Computed values

- Mn7Ga2O6 in C2/m: r²SCAN first-shell ⟨d⟩ at the Mn site 2.051 Å